Simulation summary

Nb2NiP(012) surface (P2_1/m), spin-paired calculation; r²SCAN; surface energy γ 2.15 J m-2
Cd2Nb2O7(111) surface (Fd-3m); r2SCAN+rVV10 (remark: may be polar); surface energy γ 1.95 J m-2
PdSbTe (P213), (210) surface; r²SCAN; surface energy γ 0.58 J m-2
TiS (P-6m2), (20-21) surface; LDA; surface energy γ 2.04 J m-2
Ca2InN (Cmcm), (041) surface; r²SCAN; surface energy γ 0.83 J m-2
Zr3Ga3Al(100) surface (C2/m); r²SCAN; surface energy γ 1.70 J m-2
Hf2ZrGeO8(105) surface (I-42m); r²SCAN; surface energy γ 1.62 J m-2
Zr3Al2N(211) surface (P4_132); r²SCAN; surface energy γ 1.91 J m-2
Y2BiO2(102) surface (I4/mmm); r²SCAN; surface energy γ 0.86 J m-2
MgMo2O4(100) surface (Fd-3m); r2SCAN+U+rVV10 (remark: may be polar); surface energy γ 2.10 J m-2
V-phase Sc2AlSi2(221) surface; r²SCAN; surface energy γ 1.45 J m-2
Mg5Se4S(103) surface (Immm); r2SCAN+rVV10; surface energy γ 0.65 J m-2